AcTcO4Br in C2/m was studied in DFT-HSE06, where its highest Tc on-site moment magnitude within atom-centered spheres equals 0.42 μB.